Simulation summary

[r2SCAN] Ni₃Ga₂Al (#123): ρλ figure of merit for c-axis transport = 8.185 10⁻¹⁶ Ω m²
[PET-MAD-S 1.6 (machine-learned potential)] SrAuAs (#187), on the lattice of SrAuP: lowest zone-center optical phonon frequency (negative if imaginary) = 47.80 cm^-1
[HSE06] Ca₂CdSeO₆ (#148): computed E_g (direct) = 3.596 eV, shear modulus (VRH average) = 46.56 GPa, modulus of elasticity (Hill average) = 125.0 GPa, Hill-averaged Poisson ratio = 0.342, longitudinal acoustic velocity (polycrystalline average) = 6.172 km s⁻¹, transverse sound velocity v_t of the polycrystalline aggregate = 3.025 km s⁻¹
[LDA] NbPt₂Cu (#123): density of electronic states g(E) within roughly 0.2 eV on either side of the Fermi level = 1.250 states/eV per atom, average v_F = 2.733 10⁵ m/s
[PBEsol] Ta₃GeAs₅ (#5): mean atomic volume = 16 Å3/atom
[LDA] SnSi₃ (#115): mean atomic volume = 23 Å3/atom
[mBEEF] TaS₂F (#74): mean atomic volume = 23 Å3/atom
[HSE06] 3R-copper indium oxide, -0.5% uniaxial strain along [0001]: computed E_g (direct) = 2.647 eV
[LDA] Sc₄RuAg₃ (#123): mean atomic volume = 18 Å3/atom
[LDA] GaAl₆P₄As₃ (#160): computed E_g (direct) = 1.483 eV
[GFN1-xTB (tight binding)] Al₄NP₃ (#38): shear modulus (VRH average) = 33.78 GPa, modulus of elasticity (Hill average) = 87.62 GPa, Hill-averaged Poisson ratio = 0.297, empirically estimated Vickers hardness = 5.101 GPa, longitudinal acoustic velocity (polycrystalline average) = 7.126 km s⁻¹, transverse sound velocity v_t of the polycrystalline aggregate = 3.829 km s⁻¹
[r²SCAN50] In₄NPAs₂ (#82): mean atomic volume = 23 Å3/atom
[MS0] Cu2ScGaS4 (I-4): mean atomic volume = 20 Å3/atom
[HSE06] CuMg₃Zn₂ (#38): density of electronic states g(E) within roughly 0.2 eV on either side of the Fermi level = 0.300 states/eV per atom
[optB88-vdW] AlGeS₂ (#166), on the lattice of AlSnS2: average v_F = 4.400 10⁵ m/s
[GW (G₀W₀@PBE)] half-Heusler TiPtGe (#216), +0.8% biaxial strain in the (001) plane: computed energy band gap = 1.2 eV
[r2SCAN] Ce₂Ru₂Zn (#71), on the lattice of La2Ru2Zn: density of electronic states g(E) within roughly 0.2 eV on either side of the Fermi level = 1.713 states/eV per atom
[PET-MAD-S 1.6 (machine-learned potential)] TaV₄ (#87): shear modulus (VRH average) = 27.98 GPa, modulus of elasticity (Hill average) = 78.88 GPa, c11 = 189.0 GPa, c12 = 133.7 GPa, c13 = 111.8 GPa, c33 = 218.2 GPa
[PET-OMat-S (machine-learned potential)] In₅N₄Sb (#82) (remark: without LO-TO splitting): highest Γ-point phonon frequency = 490 cm^-1
[r²SCAN+D3(BJ)-ATM] CaAl₂Se₄ (#97) (remark: doubtful): directionally averaged hole effective mass (harmonic mean) = 0.981 mₑ
[r2SCAN] TiSiC₂ (#160), -1% biaxial strain in the (0001) plane: length of lattice vector a = 3.152 Å, unit cell dimension c = 32.12 Å, D_calc = 3.604 g cm⁻³, avg. NN distance r_NN = 1.930 Å, minimum first-shell coordination distance d_min of Si = 1.883 Å, distance from silicon to the furthest atom in its first coordination sphere = 1.919 Å
[LDA] Ir₂CuZn (#99) (remark: without LO-TO splitting): highest Γ-point phonon frequency = 236 cm^-1
[PBEsol+DMFT] MgVGe (#129), at 2 GPa: largest long-lived d-shell local moment in the paramagnetic state = 0.305 μ_B, largest instantaneous d-shell moment m_inst = 1.916 μ_B, quasiparticle mass enhancement = 1.349
[r2SCAN] Mg₄Pt₂SnGe (#187): D_calc = 7.565 g cm⁻³, avg. NN distance r_NN = 2.695 Å, length of lattice vector a = 4.509 Å, unit cell dimension c = 8.460 Å, avg. 1NN shell distance (Pt site) = 2.781 Å